monoclinic hafnium oxide (space group P2$_{1}$/c, monoclinic), W substituting for Hf complexed with Sc substituting for Hf, energetically preferred configuration in each charge state by hybrid DFT (HSE06) (remark: not checked against measurements) -> lowest of the three principal elastic dipole components, charge +1, Fermi level pinned to the VBM (positive = lattice dilation) -10.7 eV, second-largest principal value of the elastic dipole tensor P$_{ij}$ at q = +1 with the Fermi level at the valence band edge (positive sign for expansion) -7.2 eV, largest principal value of the elastic dipole tensor in charge state +1 with the Fermi level at the VBM (positive for lattice expansion) -4.3 eV
diamond cubic Si (space group Fd-3m), In on Si's site next to Se on Si's site, in its lowest form at each charge by DD-r²SCAN -> lowest of the three principal elastic dipole components, charge +1, Fermi level pinned to the VBM (positive = lattice dilation) 8.9 eV, second-largest principal value of the elastic dipole tensor P$_{ij}$ at q = +1 with the Fermi level at the valence band edge (positive sign for expansion) 10.4 eV, largest principal value of the elastic dipole tensor in charge state +1 with the Fermi level at the VBM (positive for lattice expansion) 10.4 eV
4H-silicon carbide (space group P6$_{3}$mc, hexagonal), S substituting for C complexed with P substituting for Si, energetically preferred configuration in each charge state by hybrid DFT (HSE06) (remark: the pair may not be bound; not checked against measurements) -> lowest of the three principal elastic dipole components, charge +2, Fermi level pinned to the VBM (positive = lattice dilation) 5.1 eV, second-largest principal value of the elastic dipole tensor P$_{ij}$ at q = +2 with the Fermi level at the valence band edge (positive sign for expansion) 13.8 eV, largest principal value of the elastic dipole tensor in charge state +2 with the Fermi level at the VBM (positive for lattice expansion) 19.2 eV